Computed values

Ta4CoSi (space group I422) by PBEsol → E_form -0.47 eV atom⁻¹
Rh2V (space group Pnma, No. 62) by r2SCAN+SOC (remark: doubtful: it includes the strain energy of another functional's geometry) → E_form -0.42 eV atom⁻¹
Ta5W (space group Cmmm, No. 65) by HSE06 (remark: doubtful: it includes the strain energy of another functional's geometry) → E_form -0.03 eV atom⁻¹
BaLaNO (space group Pca21) by PBEsol → E_form -1.94 eV atom⁻¹
ordered La3Sb0.5As1.5Bi (space group C2, No. 5) by HSE06 (remark: doubtful: it includes the strain energy of another functional's geometry) → E_form -1.57 eV atom⁻¹
Se2TeY2 (space group C2/m, No. 12) by mBEEF → E_form -1.96 eV atom⁻¹
Fe2LaNi7Y2 (space group C2, No. 5) by MACE-MPA-0 (machine-learned potential) → E_form -0.27 eV atom⁻¹
CePtIn (space group P-62m) by MACE-MPA-0 (machine-learned potential) → E_form -0.93 eV atom⁻¹
Ag3TeS3 (space group P21/m) by MS-B86bl → E_form 0.13 eV atom⁻¹
Hf4MnFe3 (space group P4/mmm) by LDA (remark: doubtful: it includes the strain energy of another functional's geometry) → E_form -0.36 eV atom⁻¹
Ga4IrLa2MgRh2 (space group I212121, No. 24) by r2SCAN → E_form -0.74 eV atom⁻¹
Ni2SiZr (space group P63/mmc, No. 194) by HSE06 (remark: doubtful: it includes the strain energy of another functional's geometry) → E_form -0.78 eV atom⁻¹